| Compound | Symmetry | Method | Volume [Å³ per atom] |
|---|---|---|---|
| europium tantalum sulfide EuTa2S6 | #14 | r²SCAN | 23 |
| intermetallic ZrTc | #221 | r²SCAN | 18 |
| Zr2N2Te | P-3m1 | r²SCAN+rVV10 | 17 |
| NiPd | R-3m | r²SCAN | 13 |
| lanthanum iron antimonide LaFe4Sb12 | #204 | r²SCAN | 23 |
| intermetallic Mn3InAl5 | #129 | r²SCAN | 16 |
| Li2Ca2NdYF12 | #7 | r²SCAN0 | 12 |
| vanadium nickel phosphide VNi3P3 | #62 | r²SCAN+rVV10 | 12 |
| platinum molybdenum oxide Pt2MoO7 | #5 | r²SCAN | 11 |
| La2Er2Mg2InAl | #42 | r²SCAN | 27 |
| ScTiPt2 | P21/m | r²SCAN | 17 |
| intermetallic CrAgAl2 | #164 | r²SCAN | 17 |